Calculated properties

Compound  Symmetry  System  Theory  Remark  Result  measured
Ba₂TiZrO₆  No. 123  -1% uniaxial strain along [100]  rigid-ion Morse (force field)  -  E(ε) − E(0) 1.157 meV atom⁻¹; axial stress under uniaxial loading (tensile positive) -2.691 GPa  -
ZnSiN₂  No. 160  on the lattice of ZnGeN2  DFT-LDA  -  computed band gap 0.5 eV  -
GeSiO₄  No. 109  -  DFT (PBE)  without LO-TO splitting  highest optical phonon frequency at Γ 852 1/cm  -
Sr₄MoFe₃O₁₂  No. 123  -  DFT (PBEsol)  -  average volume per atom 12 Å^3/atom  -
Sc₃Ga₂N₅  No. 139  on the lattice of Sc3In2N5  DFT (PBE)  without LO-TO splitting  highest optical phonon frequency at Γ 570 1/cm  -
La₃Tl  No. 221  +1.5% biaxial strain in the (001) plane, other dimensions held  LDA+SOC  -  computed band gap 0.0 eV  unstrained La3Tl (L1_2, AuCu3 type, Pm-3m): band gap = 0 eV (a metal, no gap)
CaAu₃  No. 139  -  PET-MAD-S 1.6 (machine-learned potential)  -  average volume per atom 20 Å^3/atom  -
SrHfC₄  No. 12  -  DFT (PBE)  without LO-TO splitting  highest optical phonon frequency at Γ 1591 1/cm  -